Computed values

atomic F adlayer on the Al/Cu-terminated θ-CuAl2(101) surface, 1.41 nm² of surface per periodic cell | r2SCAN+rVV10//rev-vdW-DF2 (remark: not checked against measurements; the surface itself rearranges) | mean formation energy per adsorbate (6.4 per nm², against F2(g)) -4.48 eV
an adlayer of CH3CH(CH2)CH3 on Al/Ru-terminated RuAl(110), 1.01 nm² cell | rev-vdW-DF2 (remark: not checked against measurements) | mean formation energy per adsorbate (1.0 per nm², against CH4(g) and H2(g)) 1.79 eV | mean formation energy per adsorbate (2.0 per nm², against CH4(g) and H2(g)) 1.77 eV | mean formation energy per adsorbate (3.0 per nm², against CH4(g) and H2(g)) 1.82 eV | mean formation energy per adsorbate (3.9 per nm², against CH4(g) and H2(g)) 1.91 eV | mean formation energy per adsorbate (4.9 per nm², against CH4(g) and H2(g)) 2.32 eV